Simulation summary

Within r²SCAN+U shifted to the HSE06 gap, Tl2UCl6 in P21/c is found to have a direct-transition absorption onset at α = 1 × 10⁴ cm⁻¹ of 4.50 eV, a calculated onset energy in excess of the band gap Eg of 1.23 eV, a direct-transition absorption onset at α = 10 × 10⁴ cm⁻¹ of 5.12 eV, an α at 589 nm (direct transitions only) of 0.00 per μm and a theoretical maximum power conversion efficiency of a 0.5 μm thick solar cell from direct absorption of 0.2 %. C10H13BiI2O2 in C2/c was studied in r²SCAN+rVV10 shifted to the HSE06 gap, where its direct-transition absorption onset at α = 1 × 10⁴ cm⁻¹ equals 3.64 eV, its calculated onset energy in excess of the band gap Eg equals 0.03 eV, its direct-transition absorption onset at α = 10 × 10⁴ cm⁻¹ equals 3.70 eV, its α at 589 nm (direct transitions only) equals 0.00 per μm and its theoretical maximum power conversion efficiency of a 0.5 μm thick solar cell from direct absorption equals 0.8 %. Within r²SCAN+rVV10 shifted to the HSE06 gap, ThCs2Br8 in C2/m is found to have a direct-transition absorption onset at α = 1 × 10⁴ cm⁻¹ of 3.80 eV, a calculated onset energy in excess of the band gap Eg of 0.55 eV, a direct-transition absorption onset at α = 10 × 10⁴ cm⁻¹ of 3.83 eV, an α at 589 nm (direct transitions only) of 0.00 per μm and a theoretical maximum power conversion efficiency of a 0.5 μm thick solar cell from direct absorption of 0.5 %. Cs2H2Po in C2/c was studied in r²SCAN+rVV10 shifted to the HSE06 gap, where its direct-transition absorption onset at α = 1 × 10⁴ cm⁻¹ equals 3.48 eV, its calculated onset energy in excess of the band gap Eg equals 0.28 eV, its direct-transition absorption onset at α = 10 × 10⁴ cm⁻¹ equals 3.66 eV, its α at 589 nm (direct transitions only) equals 0.00 per μm and its theoretical maximum power conversion efficiency of a 0.5 μm thick solar cell from direct absorption equals 1.3 %. LiAsBr4 in C2/c was studied in r²SCAN+rVV10 shifted to the HSE06 gap, where its direct-transition absorption onset at α = 1 × 10⁴ cm⁻¹ equals 3.41 eV, its calculated onset energy in excess of the band gap Eg equals 0.09 eV, its direct-transition absorption onset at α = 10 × 10⁴ cm⁻¹ equals 3.55 eV, its α at 589 nm (direct transitions only) equals 0.00 per μm and its theoretical maximum power conversion efficiency of a 0.5 μm thick solar cell from direct absorption equals 1.6 %. PdTl2Rb2O6 in C2/m was studied in r²SCAN shifted to the HSE06 gap, where its direct-transition absorption onset at α = 1 × 10⁴ cm⁻¹ equals 3.38 eV, its calculated onset energy in excess of the band gap Eg equals 0.50 eV, its direct-transition absorption onset at α = 10 × 10⁴ cm⁻¹ equals 3.55 eV, its α at 589 nm (direct transitions only) equals 0.00 per μm and its theoretical maximum power conversion efficiency of a 0.5 μm thick solar cell from direct absorption equals 1.7 %. Na2H2Se in C2/c was studied in r²SCAN shifted to the HSE06 gap, where its direct-transition absorption onset at α = 1 × 10⁴ cm⁻¹ equals 4.34 eV, its calculated onset energy in excess of the band gap Eg equals 0.13 eV, its direct-transition absorption onset at α = 10 × 10⁴ cm⁻¹ equals 4.46 eV, its α at 589 nm (direct transitions only) equals 0.00 per μm and its theoretical maximum power conversion efficiency of a 0.5 μm thick solar cell from direct absorption equals 0.0 %. Within r²SCAN+rVV10 shifted to the HSE06 gap, YAgS2 in R-3m is found to have a direct-transition absorption onset at α = 1 × 10⁴ cm⁻¹ of 3.79 eV, a calculated onset energy in excess of the band gap Eg of 0.69 eV, a direct-transition absorption onset at α = 10 × 10⁴ cm⁻¹ of 3.89 eV, an α at 589 nm (direct transitions only) of 0.00 per μm and a theoretical maximum power conversion efficiency of a 0.5 μm thick solar cell from direct absorption of 0.3 %. C5H6OS in P21/c was studied in r²SCAN+rVV10 shifted to the HSE06 gap, where its direct-transition absorption onset at α = 1 × 10⁴ cm⁻¹ equals 4.68 eV, its calculated onset energy in excess of the band gap Eg equals 0.13 eV, its direct-transition absorption onset at α = 10 × 10⁴ cm⁻¹ equals 4.73 eV, its α at 589 nm (direct transitions only) equals 0.00 per μm and its theoretical maximum power conversion efficiency of a 0.5 μm thick solar cell from direct absorption equals 0.0 %. MgCuNa2F6 in P21/c was studied in r²SCAN shifted to the HSE06 gap, where its direct-transition absorption onset at α = 1 × 10⁴ cm⁻¹ equals 4.56 eV, its calculated onset energy in excess of the band gap Eg equals 0.16 eV, its direct-transition absorption onset at α = 10 × 10⁴ cm⁻¹ equals 7.48 eV, its α at 589 nm (direct transitions only) equals 0.00 per μm and its theoretical maximum power conversion efficiency of a 0.5 μm thick solar cell from direct absorption equals 0.0 %. Zn2SeO7Te in P21 was studied in r²SCAN shifted to the HSE06 gap, where its direct-transition absorption onset at α = 1 × 10⁴ cm⁻¹ equals 5.41 eV, its calculated onset energy in excess of the band gap Eg equals 0.14 eV, its direct-transition absorption onset at α = 10 × 10⁴ cm⁻¹ equals 5.58 eV, its α at 589 nm (direct transitions only) equals 0.00 per μm and its theoretical maximum power conversion efficiency of a 0.5 μm thick solar cell from direct absorption equals 0.0 %. KCdAu3C6N6 in P312 was studied in r²SCAN shifted to the HSE06 gap, where its direct-transition absorption onset at α = 1 × 10⁴ cm⁻¹ equals 2.97 eV, its calculated onset energy in excess of the band gap Eg equals 0.00 eV, its direct-transition absorption onset at α = 10 × 10⁴ cm⁻¹ equals 3.15 eV, its α at 589 nm (direct transitions only) equals 0.00 per μm and its theoretical maximum power conversion efficiency of a 0.5 μm thick solar cell from direct absorption equals 4.9 %.